Relaxed structures from a DFT study of these cases:
- interstitial F in TiTaN2 (I41/amd)
- a neutral N vacancy in TiTaN2 (I41/amd)
- F trapped at a vacancy of N in TiTaN2 (I41/amd)
- a neutral Ta vacancy in TiTaN2 (I41/amd); reconstructed, with one Ti atom moved from its own site to a site of Ta
- F trapped at a vacancy of Ta in TiTaN2 (I41/amd)
- a neutral Ti vacancy in TiTaN2 (I41/amd)
- F trapped at a vacancy of Ti in TiTaN2 (I41/amd)
- F migration by the interstitial mechanism in TiTaN2 (I41/amd)

They can include metastable forms, forms that only their symmetry keeps from distorting, and reference structures, such as a clean host or a free molecule. Many lattices were held, and may come from another functional. Learned potentials proposed many of the starting structures, and made any amorphous part.

A supercell (64 N, 31 Ta and 32 Ti atoms), relaxed in r2SCAN:
127
Lattice="-8.6537 -8.6537 0 8.6537 -8.6537 0 0 -8.6537 8.6664" pbc="T T T"
N -0.021 -15.183 0.009
Ti -4.274 -13.001 0.021
N -4.379 -10.808 0.039
N 4.407 -10.832 0.034
Ti -4.26 -8.61 0.025
N -4.337 -6.457 0.004
N 0.006 -6.461 0.011
Ta 2.182 -6.534 0.001
N 4.328 -6.525 0.023
Ti -2.076 -2.155 0.038
Ta 2.143 -15.075 0.054
N -0.001 -10.822 0.054
Ta -2.165 -6.569 0.053
Ti -0.016 -4.213 0.061
Ta 2.09 -2.182 0.052
Ti 0.004 -0.111 0.062
N -0.016 -17.258 2.147
Ta 2.154 -13.072 2.104
N -4.41 -13.001 2.112
Ti 4.27 -10.783 2.106
Ta 2.216 -8.659 2.125
Ta -2.147 -8.579 2.111
Ti -4.321 -6.487 2.144
Ta 2.081 -17.371 2.164
N -2.134 -15.178 2.178
N 2.195 -15.235 2.232
Ti -4.318 -15.106 2.176
Ti 0.064 -15.076 2.179
Ta -2.229 -12.985 2.173
N 4.346 -12.963 2.174
Ta -6.566 -12.889 2.17
N -0.037 -12.939 2.158
Ta 6.555 -12.872 2.156
Ti -4.26 -10.889 2.184
N 2.133 -10.862 2.19
N -6.456 -10.799 2.188
N -2.124 -10.779 2.184
Ti 0.009 -10.803 2.182
N 6.455 -10.821 2.16
Ta 6.535 -8.762 2.163
N -4.348 -8.686 2.152
N 0.034 -8.688 2.156
N 4.377 -8.629 2.167
Ti -0.056 -6.565 2.19
N 2.14 -6.457 2.186
N -2.184 -6.398 2.219
N -0.002 -4.377 2.151
Ta -0.005 -21.518 4.31
Ti -2.099 -19.461 4.277
N -0.002 -19.471 4.291
Ta 0.006 -17.424 4.307
N -0.011 -15.223 4.275
N 4.322 -15.17 4.297
N -4.328 -15.117 4.303
Ti -2.16 -15.083 4.329
Ti 2.135 -15.079 4.337
Ta -4.269 -12.95 4.283
N 2.157 -12.925 4.303
Ti -6.56 -10.83 4.269
N -4.36 -10.799 4.335
N 0.004 -10.816 4.275
N 4.36 -10.83 4.29
Ta -4.278 -8.653 4.332
N -2.157 -8.697 4.333
N 2.12 -8.677 4.306
Ti 2.163 -6.565 4.339
Ti -2.143 -6.541 4.329
N 0.015 -6.411 4.282
Ta -4.368 -17.293 4.391
N -2.176 -17.282 4.352
N 2.181 -17.3 4.368
N -6.473 -13.006 4.362
N -2.115 -12.969 4.366
Ta 0.027 -13.04 4.376
Ta 4.287 -13.025 4.4
N 6.472 -12.988 4.354
Ti -2.172 -10.855 4.357
Ti 2.185 -10.776 4.374
Ta -0.035 -8.594 4.377
N 2.161 -19.484 6.44
Ta -0.01 -15.087 6.439
Ta -0.042 -10.823 6.44
Ti 2.186 -8.635 6.444
Ta 0 -6.543 6.443
N -0.022 -21.659 6.501
Ti 2.151 -21.656 6.535
Ta -4.298 -19.458 6.501
N -2.136 -19.475 6.452
Ta 0.021 -19.464 6.524
Ti -2.198 -17.279 6.489
N -0.009 -17.275 6.499
Ti 2.176 -17.314 6.542
N 4.337 -17.276 6.515
Ta -4.312 -15.214 6.478
N 2.159 -15.161 6.472
N 6.491 -15.179 6.469
N -6.482 -15.135 6.504
N -2.16 -15.121 6.501
Ta 4.328 -15.073 6.484
N -4.323 -13.009 6.489
Ti 2.194 -12.996 6.456
Ti 6.446 -13.026 6.511
Ti -2.157 -12.936 6.51
N -2.191 -10.809 6.526
N 2.151 -10.818 6.52
Ti -2.15 -8.687 6.52
Ta 4.308 -19.473 6.553
N -4.339 -17.345 6.579
N 0.018 -12.954 6.577
N 4.316 -12.927 6.582
N 0.022 -8.684 6.577
N -2.108 -21.607 8.648
Ti 0.059 -21.642 8.643
N 2.177 -21.557 8.618
N -2.142 -17.38 8.599
Ti 4.281 -17.363 8.649
N -6.473 -17.287 8.649
Ti -0.034 -17.317 8.645
N 2.113 -17.297 8.633
N 2.165 -13.015 8.645
N -0.017 -10.813 8.646
Ta -2.18 -23.727 8.662
Ti 4.298 -21.605 8.652
Ta -2.21 -19.509 8.653
Ta 2.204 -19.409 8.658
N 6.484 -17.291 8.665
N -2.178 -12.996 8.662

A supercell (1 F, 64 N, 31 Ta and 32 Ti atoms), relaxed in r2SCAN:
128
Lattice="-8.6537 -8.6537 0 8.6537 -8.6537 0 0 -8.6537 8.6664" pbc="T T T"
N 0.006 -15.191 0.003
Ta -2.124 -15.051 0.029
Ta 2.142 -15.12 0.016
N 2.13 -12.989 0.007
N -4.412 -10.833 0.019
N 0.008 -10.809 0.038
N 4.401 -10.797 0.045
N -6.55 -8.671 0.05
N 6.471 -8.634 -0.001
Ta -2.217 -6.566 0.016
N -4.358 -6.469 0.018
N -0.029 -6.457 0.022
N 4.343 -6.52 0.012
Ti -2.12 -2.189 0.02
Ti -4.285 -8.668 0.092
Ta 2.157 -6.547 0.065
Ti 0.011 -4.247 0.059
Ta 2.032 -2.193 0.134
Ti -0.061 -0.19 0.114
F -8.136 -10.289 1.657
Ta -2.114 -13.014 2.089
N 4.386 -13.006 2.135
N 0.078 -12.892 2.105
Ti 4.3 -10.832 2.115
N 6.477 -10.797 2.143
N -4.459 -8.657 2.135
N -0.014 -8.668 2.139
Ta -2.21 -8.616 2.128
Ta 2.175 -8.562 2.091
Ti 4.288 -6.479 2.128
N -0.01 -4.355 2.133
Ta 2.103 -4.301 2.148
Ta 1.991 -17.475 2.232
N -0.084 -16.941 2.241
N -2.221 -15.182 2.203
N 2.15 -15.199 2.178
Ti -0.072 -14.964 2.236
N -4.307 -12.975 2.16
Ta 2.243 -12.961 2.193
Ta 6.532 -12.857 2.158
Ti -0.022 -10.863 2.19
Ti -4.152 -10.777 2.18
N -2.076 -10.813 2.173
N 2.15 -10.768 2.159
N 4.344 -8.656 2.185
Ta 6.509 -8.747 2.163
Ti -4.285 -6.548 2.19
Ti 0.058 -6.518 2.167
N -2.124 -6.429 2.188
N -6.139 -10.903 2.271
N 2.171 -6.422 2.26
N 0.051 -10.739 4.187
Ta 0.017 -21.532 4.281
N -0.005 -19.479 4.305
Ti 2.104 -19.45 4.307
Ta 0.007 -17.401 4.346
N -2.169 -17.279 4.346
N -4.36 -15.127 4.285
Ti -2.184 -15.091 4.333
N 0.006 -15.143 4.348
Ti 2.201 -15.078 4.28
N 4.356 -15.15 4.321
N -2.167 -12.961 4.306
Ta -0.05 -12.948 4.315
Ti 2.207 -10.865 4.33
N 4.365 -10.813 4.275
Ti 6.545 -10.806 4.259
N -2.139 -8.676 4.35
N 2.159 -8.693 4.311
Ta -4.28 -8.649 4.259
Ti -2.129 -6.534 4.333
N -0.011 -6.388 4.251
Ta -4.355 -17.288 4.433
N 2.191 -17.263 4.38
N -6.465 -12.983 4.359
Ta -4.279 -12.972 4.359
N 2.099 -12.974 4.358
Ta 4.268 -12.993 4.351
N 6.479 -12.987 4.359
N -4.317 -10.81 4.355
Ti -2.12 -10.829 4.363
Ta 0.014 -8.548 4.354
Ti 2.111 -6.543 4.391
Ta -0.074 -10.882 6.313
N -2.136 -19.481 6.44
N 2.16 -19.478 6.438
Ta -0.025 -6.537 6.413
Ti 2.176 -21.657 6.548
N 0.002 -21.628 6.491
Ta -4.3 -19.438 6.481
Ta 0.023 -19.412 6.515
Ti -2.266 -17.275 6.472
N -0.057 -17.283 6.526
Ti 2.132 -17.305 6.497
N 4.336 -17.303 6.481
N -6.493 -15.151 6.501
Ta -4.309 -15.231 6.469
Ta 0.024 -15.158 6.49
N 6.473 -15.183 6.49
N -2.146 -15.11 6.483
N 2.168 -15.143 6.49
Ta 4.311 -15.104 6.508
N -4.33 -13.033 6.525
N 0.002 -13.024 6.525
Ti 2.201 -12.967 6.454
Ti 6.489 -13.041 6.526
Ti -2.183 -12.925 6.486
N 4.342 -12.935 6.531
N -2.21 -10.808 6.516
N 2.138 -10.824 6.544
Ti -2.122 -8.694 6.534
Ti 2.152 -8.663 6.485
Ta 4.303 -19.489 6.564
N -4.391 -17.337 6.64
N 0.012 -8.704 6.581
N -0.083 -10.908 8.347
Ti -0.05 -21.633 8.634
Ti 4.297 -21.569 8.629
N -2.171 -21.543 8.603
Ta 2.215 -19.515 8.64
Ta -2.2 -19.413 8.631
N 2.192 -17.366 8.592
N -2.107 -17.324 8.6
Ti 0.067 -17.292 8.649
Ti 4.324 -17.339 8.649
N 2.185 -13.022 8.62
Ti -4.288 -21.665 8.66
N -2.165 -13.008 8.651

A supercell (1 F, 64 N, 31 Ta and 32 Ti atoms), relaxed in r2SCAN:
128
Lattice="-8.6537 -8.6537 0 8.6537 -8.6537 0 0 -8.6537 8.6664" pbc="T T T"
Ti -0.003 -17.345 0.043
N -0.003 -15.197 0.023
Ta -2.173 -15.081 0.016
Ta 2.175 -15.078 0.041
Ti -4.283 -13.005 0.021
Ti 4.311 -12.937 0.016
N -4.358 -10.803 0.048
N -0.018 -10.848 0.033
N 4.409 -10.83 0.017
Ti -4.279 -8.584 0.009
Ta -2.146 -6.54 0.048
N -0.006 -6.46 0.019
N 4.308 -6.524 0.018
N -4.316 -6.441 0.011
N -2.127 -4.303 0.044
Ta -6.515 -10.831 0.055
Ti -2.028 -2.137 0.11
Ti 0.027 -4.123 0.163
F -0.551 -2.702 1.638
Ti 0.016 -15.116 2.14
Ta 2.145 -13.07 2.088
N -4.369 -12.977 2.137
Ta -2.207 -13.038 2.119
Ti 4.16 -10.771 2.086
N -4.372 -8.679 2.133
N -0.036 -8.743 2.06
Ta 2.08 -17.379 2.157
N -0.024 -17.283 2.15
N -2.146 -15.2 2.207
N 2.158 -15.222 2.232
Ti -4.305 -15.111 2.169
N -0.027 -12.957 2.155
N 4.384 -12.968 2.178
Ta -6.519 -12.909 2.176
Ta 6.628 -12.791 2.204
N 2.093 -10.876 2.172
N -6.484 -10.812 2.179
Ti -4.301 -10.846 2.184
N -2.143 -10.828 2.161
Ti 0.042 -10.77 2.192
Ta 2.139 -8.664 2.158
Ta 6.532 -8.714 2.154
Ta -2.192 -8.624 2.16
N 4.322 -8.619 2.164
Ti -4.347 -6.507 2.159
N 2.185 -6.478 2.182
N -2.167 -6.386 2.188
N 0.073 -4.688 2.241
N 6.13 -10.735 2.27
Ti 0.018 -6.672 2.256
Ti -6.564 -10.832 4.242
N -0.016 -10.839 4.194
Ta -0.004 -21.538 4.325
Ti -2.13 -19.461 4.324
N -0.015 -19.489 4.283
Ta -0.006 -17.437 4.319
N -0.006 -15.216 4.267
N 4.312 -15.166 4.299
N -4.323 -15.12 4.3
Ta -4.289 -12.965 4.325
N -2.146 -12.969 4.33
N 2.158 -12.954 4.285
N -4.362 -10.807 4.331
Ti -2.176 -10.846 4.333
N 4.308 -10.817 4.321
Ta -4.283 -8.654 4.316
N 2.123 -8.696 4.337
Ta -0.025 -8.638 4.278
Ti 2.17 -6.567 4.32
Ti -2.178 -6.548 4.275
Ta -4.378 -17.281 4.383
N -2.187 -17.28 4.352
N 2.171 -17.307 4.355
Ti -2.159 -15.084 4.366
Ti 2.144 -15.089 4.361
N -6.482 -13.012 4.377
Ta 0.002 -13.029 4.381
Ta 4.307 -13.015 4.373
N 6.479 -13.001 4.368
Ti 2.152 -10.816 4.36
N -2.152 -8.698 4.375
N 0.001 -6.462 4.364
Ta -0.026 -10.838 6.328
N 2.157 -19.491 6.42
Ta -0.004 -15.074 6.434
Ti 2.116 -12.978 6.444
N -0.007 -21.636 6.508
Ta -4.301 -19.483 6.513
N -2.136 -19.468 6.459
Ta 0.019 -19.467 6.503
Ta 4.302 -19.461 6.539
Ti 6.464 -17.364 6.536
Ti -6.45 -17.296 6.451
Ti -2.187 -17.262 6.51
N -0.014 -17.268 6.49
Ti 2.157 -17.317 6.54
N 4.316 -17.268 6.507
Ta -4.336 -15.203 6.484
N 2.177 -15.153 6.482
N 6.501 -15.184 6.463
Ta 8.637 -15.153 6.51
N -6.503 -15.142 6.49
N -2.171 -15.105 6.51
Ta 4.366 -15.063 6.491
Ti -6.447 -13.002 6.546
N -4.292 -13.002 6.518
Ti 6.432 -13.018 6.492
Ti -2.117 -12.922 6.517
N -2.179 -10.812 6.547
N 2.168 -10.809 6.497
N 0.006 -8.653 6.485
N -4.321 -17.352 6.566
N 0.002 -12.958 6.635
N 4.274 -12.937 6.568
N 0.079 -10.699 8.351
Ti 0.004 -21.705 8.647
N -2.137 -21.582 8.609
N 2.148 -21.565 8.61
Ta -2.211 -19.462 8.639
Ta 2.174 -19.418 8.632
Ti 4.298 -17.373 8.646
N -6.477 -17.283 8.634
N -2.142 -17.343 8.635
Ti 0 -17.328 8.589
N 2.177 -13.014 8.643
N 2.144 -17.299 8.652
N 6.48 -17.285 8.657
Ta 2.13 -15.186 8.657

A supercell (1 F, 64 N, 31 Ta and 32 Ti atoms), relaxed in r2SCAN:
128
Lattice="-8.6537 -8.6537 0 8.6537 -8.6537 0 0 -8.6537 8.6664" pbc="T T T"
N -0.016 -15.205 0
Ta 2.173 -15.097 0.028
Ti -4.316 -12.98 0.024
N -0.022 -10.785 0.032
Ta 2.109 -10.835 0.011
N 4.311 -10.802 0.025
N -2.138 -8.682 0.02
N 4.294 -6.498 0.013
N -4.314 -6.438 0.033
N -0.016 -6.424 0.044
N -2.155 -4.345 0.007
Ta -2.191 -14.959 0.07
Ti 0.081 -12.991 0.078
N -4.207 -10.785 0.083
F 6.99 -10.321 0.529
Ta 6.448 -8.855 1.983
Ti -0.165 -2.211 1.97
N -0.034 -17.358 2.124
Ti -0.059 -15.118 2.14
Ta 2.127 -13.033 2.127
N -4.314 -12.904 2.118
N -0.026 -12.913 2.144
Ti 4.335 -10.841 2.068
N -4.297 -8.633 2.054
N -0.03 -8.636 2.065
Ta -2.167 -4.264 2.092
N -2.154 -15.302 2.201
N 2.118 -15.187 2.215
Ti 4.276 -15.201 2.182
Ti -4.249 -15.09 2.169
Ta -2.175 -13.052 2.169
N 4.311 -13.008 2.183
Ta -6.454 -12.947 2.201
N -6.533 -10.824 2.152
N -2.14 -10.83 2.168
N 2.188 -10.837 2.201
Ti 0.034 -10.727 2.242
Ta -6.455 -8.692 2.171
N 4.307 -8.651 2.178
Ta -2.161 -8.614 2.228
Ta 2.122 -8.637 2.182
Ti 0.021 -6.539 2.2
N 2.2 -6.466 2.165
N -2.171 -6.447 2.166
N 0.013 -4.351 2.175
Ti -4.311 -10.729 2.26
N 6.383 -10.891 2.529
N -0.001 -19.441 4.237
N -2.169 -17.324 4.291
N -0.005 -15.164 4.3
N 4.328 -15.162 4.3
N -4.33 -15.132 4.304
Ti -2.173 -15.114 4.279
Ta -4.329 -12.997 4.284
Ta 0.017 -13.04 4.277
N 2.168 -12.971 4.338
N 6.485 -13.03 4.312
Ti -6.494 -10.838 4.347
Ti -2.161 -10.758 4.287
Ti 2.158 -10.792 4.349
N 4.309 -10.801 4.32
Ta -4.341 -8.689 4.25
Ta 0.007 -8.678 4.272
Ti -2.168 -6.52 4.316
N -0.005 -6.482 4.315
Ti 2.155 -6.513 4.298
Ta -0.009 -21.59 4.419
Ta -4.321 -17.263 4.402
Ta -0.015 -17.294 4.363
N 2.157 -17.319 4.359
Ti 2.167 -15.143 4.35
N -6.497 -13.001 4.372
Ta 4.325 -12.982 4.426
N -2.157 -12.948 4.39
N -0.009 -10.858 4.36
N -4.322 -10.847 4.389
N 2.167 -8.654 4.377
N -2.167 -8.643 4.434
Ti -2.155 -19.542 4.506
N -2.168 -15.066 6.441
N 2.108 -10.815 6.438
Ta 0.017 -23.745 6.484
Ti 2.099 -21.652 6.468
Ta 0.061 -19.55 6.473
N 2.227 -19.457 6.493
N -4.262 -17.361 6.543
N -0.015 -17.393 6.528
Ti -6.413 -17.327 6.524
Ti 2.094 -17.258 6.482
N 4.303 -17.275 6.483
Ti -2.13 -17.218 6.516
N -6.489 -15.16 6.481
Ta -4.336 -15.191 6.499
Ta 0.002 -15.203 6.498
N 2.167 -15.105 6.471
Ta 4.328 -15.079 6.475
N 6.494 -15.136 6.498
N -4.333 -12.988 6.498
N 0.018 -12.997 6.483
Ti 2.251 -12.951 6.505
Ti 6.512 -12.97 6.45
Ta 4.289 -10.853 6.516
N -2.154 -10.823 6.471
Ta -0.09 -10.804 6.546
N 0.009 -8.626 6.489
N -0.026 -21.646 6.627
Ta 4.426 -19.454 6.6
N -2.145 -19.417 6.561
Ti 6.475 -17.384 6.576
N 4.393 -12.964 6.603
Ti -2.163 -12.909 6.635
N 2.24 -21.613 8.597
N -2.112 -21.523 8.632
Ta -6.299 -19.485 8.586
Ti -4.323 -17.258 8.606
N 2.201 -17.34 8.642
Ti 0.04 -17.218 8.615
N 6.4 -16.989 8.576
Ta -2.153 -15.2 8.645
Ta 2.13 -15.182 8.644
Ti -0.074 -12.934 8.64
N 0.318 -10.914 8.593
Ti -0.166 -8.838 8.633
Ti 4.422 -21.523 8.665
Ta -2.159 -19.47 8.654
Ti 4.37 -17.387 8.661
N -6.548 -17.3 8.658
N 2.16 -13.006 8.659

A supercell (64 N, 32 Ta and 31 Ti atoms), relaxed in r2SCAN:
127
Lattice="-8.6537 -8.6537 0 8.6537 -8.6537 0 0 -8.6537 8.6664" pbc="T T T"
N -0.044 -15.18 0.013
Ta 2.156 -15.064 0.011
Ti 0.087 -13.005 0.006
Ti 4.42 -12.872 0.004
N -4.274 -10.855 0.02
Ta 2.085 -10.875 0.007
Ta -2.163 -10.811 0.005
N -0.047 -10.8 0.016
N 4.299 -10.799 0.011
Ti -4.415 -8.665 0.022
Ti 0.003 -8.58 0.028
N -4.304 -6.462 0.01
N 0.011 -6.405 0.01
N 0.008 -2.21 0.021
Ta -2.115 -6.586 0.053
N 4.278 -6.586 0.064
Ti 4.389 -10.828 2.048
N -0.077 -12.969 2.085
Ta 2.111 -12.989 2.142
N -4.338 -12.915 2.059
Ta 6.497 -12.876 2.082
Ti 8.559 -10.812 2.083
Ta 6.479 -8.763 2.113
N -4.249 -8.672 2.087
N -0.005 -8.743 2.112
N 0.024 -17.281 2.183
N -2.142 -15.208 2.15
N 2.166 -15.174 2.186
Ti -4.316 -15.068 2.19
Ti 0.028 -15.042 2.215
Ta -6.442 -12.991 2.197
Ta -2.231 -13.027 2.206
N 4.315 -13.002 2.173
Ti 0.042 -10.893 2.229
N -6.547 -10.844 2.167
Ti -4.363 -10.778 2.224
N -2.16 -10.805 2.154
N 2.209 -10.795 2.202
N 6.475 -10.823 2.198
Ta -6.405 -8.694 2.201
N 4.307 -8.65 2.179
Ta -2.121 -8.583 2.163
Ta 2.117 -8.609 2.16
Ti -4.34 -6.559 2.179
Ti -0.023 -6.568 2.154
N 2.158 -6.472 2.197
N -2.184 -6.403 2.204
N 0.013 -4.343 2.175
N -0.014 -19.494 4.244
Ti 2.137 -19.453 4.317
N -2.175 -17.283 4.29
N -4.331 -15.168 4.3
Ti -2.175 -15.09 4.289
N -0.009 -15.145 4.317
Ti 2.157 -15.144 4.315
N 4.33 -15.148 4.33
Ta -4.305 -12.992 4.266
Ta 0.015 -12.969 4.26
N 2.162 -12.982 4.34
N 6.49 -12.971 4.311
Ti -2.177 -10.87 4.256
N 4.356 -10.845 4.256
N 2.158 -8.659 4.341
Ta -4.353 -8.645 4.253
Ta 0.002 -8.635 4.275
Ti -2.155 -6.506 4.316
N 0.002 -6.497 4.276
Ta 0.006 -21.67 4.412
Ti -2.146 -19.446 4.399
Ta -4.341 -17.335 4.419
Ta -0.003 -17.319 4.419
N 2.151 -17.303 4.38
Ti -6.494 -15.136 4.351
N -6.476 -12.966 4.373
N -2.14 -12.973 4.429
Ta 4.316 -13.005 4.403
N -4.331 -10.818 4.372
N 0.001 -10.799 4.369
Ti 2.203 -10.823 4.388
N -2.178 -8.69 4.38
Ta 0.043 -19.458 6.446
Ti -2.136 -17.299 6.425
Ta 0.021 -23.698 6.452
Ti 2.082 -21.664 6.49
N -2.176 -19.485 6.517
N 2.217 -19.464 6.488
Ti -6.388 -17.354 6.465
Ti 2.094 -17.262 6.5
N 4.309 -17.302 6.486
N -6.49 -15.182 6.489
Ta -4.345 -15.172 6.468
Ta 0 -15.22 6.482
N 6.518 -15.218 6.461
N -2.173 -15.107 6.498
N 2.174 -15.128 6.469
Ta 4.349 -15.092 6.533
N -4.333 -13.004 6.496
N 0.011 -13.009 6.494
Ti 2.225 -12.996 6.492
Ti 6.459 -13.04 6.477
N 4.341 -12.895 6.546
N -2.173 -10.815 6.46
N 2.081 -10.849 6.494
Ta 4.265 -10.736 6.469
N 0.019 -8.621 6.476
N -0.062 -21.566 6.588
N -0.024 -17.353 6.604
Ti 6.484 -17.396 6.596
N -4.253 -17.274 6.607
Ti -2.157 -12.889 6.619
Ta -4.243 -10.837 6.588
Ta -0.104 -10.825 6.565
N 2.257 -21.618 8.615
Ta -6.406 -19.434 8.647
N -2.192 -17.363 8.623
N 2.196 -17.36 8.64
N -6.547 -17.255 8.645
Ta 6.402 -15.048 8.642
Ti 4.339 -13.092 8.605
N -2.132 -21.575 8.662
Ti 4.426 -17.385 8.655
N 6.479 -17.271 8.659
Ta 2.15 -15.179 8.664
N -2.166 -13.03 8.658
N 2.144 -12.979 8.66
Ti -0.083 -12.885 8.663
Ta -0.071 -8.775 8.653

A supercell (64 N, 32 Ta and 31 Ti atoms), relaxed in r2SCAN:
127
Lattice="-8.6537 -8.6537 0 8.6537 -8.6537 0 0 -8.6537 8.6664" pbc="T T T"
Ti 0.056 -12.905 0.019
Ti 4.336 -12.912 0.011
Ta 2.107 -10.908 0.013
N 4.255 -10.758 0.016
N -2.201 -8.667 0.017
N 2.18 -8.683 0.018
Ta 6.406 -6.433 0.004
N 2.166 -4.285 0.015
Ta 0.051 -17.328 0.134
Ta 2.175 -15.22 0.1
Ta 6.426 -10.857 0.06
Ta -6.474 -10.738 0.093
N -0.012 -10.73 0.068
Ti -4.418 -8.655 0.11
N 0.03 -6.48 0.125
N 4.262 -6.531 0.102
N -4.336 -12.905 2.128
Ta 2.131 -12.888 2.102
Ta 6.481 -12.925 2.138
Ti -0.003 -10.893 2.146
Ti 4.411 -10.84 2.086
N 0.048 -8.667 2.128
Ta 6.423 -8.699 2.141
N 0.015 -4.291 2.147
N 0.011 -17.297 2.19
N -2.118 -15.199 2.188
Ti 0.092 -15.203 2.163
Ti -4.292 -15.075 2.196
N 2.172 -15.1 2.184
Ta -2.196 -13.028 2.175
N -0.026 -13.049 2.162
N 4.3 -13.025 2.167
N -6.493 -10.852 2.179
N -2.197 -10.815 2.174
N 2.194 -10.759 2.212
Ti -8.568 -10.742 2.171
Ti -4.414 -10.718 2.185
N -4.293 -8.659 2.151
Ta 2.151 -8.656 2.16
Ta -2.072 -8.627 2.22
N 4.281 -8.646 2.177
Ti -4.404 -6.593 2.169
N -2.222 -6.46 2.17
Ti -0.048 -6.461 2.225
N 2.159 -6.542 2.165
Ta 2.193 -4.408 2.204
N 6.572 -10.806 2.252
Ta 0.073 -17.3 4.245
Ta 4.209 -17.285 4.239
Ti 2.154 -15.232 4.218
N 0.052 -10.789 4.218
N 4.284 -10.838 4.207
Ti -6.487 -10.744 4.213
N -0.008 -19.485 4.348
N -2.129 -17.297 4.343
N -4.338 -15.243 4.269
Ti -6.441 -15.07 4.344
Ti -2.237 -15.089 4.33
N -0.018 -15.123 4.349
N 4.332 -15.119 4.343
Ta -4.337 -13.045 4.342
N 2.167 -13.013 4.327
N 6.491 -13 4.344
N -4.316 -10.826 4.342
Ti -2.087 -10.796 4.349
N -2.261 -8.657 4.346
N 2.147 -8.633 4.309
Ti -2.09 -6.518 4.337
N 0.068 -6.545 4.269
Ta -4.3 -17.398 4.413
N 2.15 -17.316 4.379
N -6.508 -12.899 4.375
N -2.169 -12.944 4.353
Ta -0.001 -12.918 4.353
Ta 4.343 -12.933 4.364
Ti 2.169 -10.829 4.408
Ti 6.414 -10.836 4.366
Ta -0.066 -8.68 4.354
Ta -0.016 -4.384 4.355
N -0.018 -17.335 6.445
Ta -4.328 -15.105 6.428
N 2.175 -15.137 6.399
Ta -0.019 -10.846 6.388
Ta 4.318 -10.773 6.42
Ti 2.242 -8.697 6.413
Ti -2.144 -8.649 6.41
Ta -0.016 -6.428 6.399
N -0.009 -21.615 6.548
Ti 2.15 -21.635 6.492
N -2.163 -19.485 6.465
N 2.178 -19.444 6.458
Ti -2.2 -17.316 6.515
N 4.314 -17.324 6.47
N -6.502 -15.171 6.522
N 6.491 -15.159 6.482
N -2.158 -15.143 6.456
N -4.331 -12.976 6.535
Ti -2.157 -12.966 6.477
N 0.004 -13.004 6.527
Ti 2.161 -13.007 6.528
N 4.32 -12.961 6.525
Ti 6.48 -13.006 6.506
Ta -4.302 -10.841 6.546
N -2.162 -10.805 6.517
Ta 0.011 -19.489 6.566
N -4.314 -17.258 6.616
Ti 2.135 -17.247 6.582
Ta 0.008 -15.172 6.584
Ta 4.341 -15.155 6.576
N 2.147 -10.838 6.554
N 0.043 -8.643 6.557
N -0.023 -23.782 8.643
N 2.202 -21.732 8.606
N -2.132 -21.602 8.65
Ta -2.126 -19.469 8.633
N -6.482 -17.302 8.627
Ti 4.394 -17.274 8.633
N 6.528 -17.298 8.596
Ti -0.007 -17.23 8.584
Ta -2.104 -15.17 8.634
Ta 2.143 -15.116 8.615
Ti 4.354 -13.076 8.631
N -2.174 -13.014 8.619
Ti -0.031 -13.048 8.644
N -0.014 -10.863 8.644
N -4.309 -19.488 8.662
N -4.307 -15.134 8.662
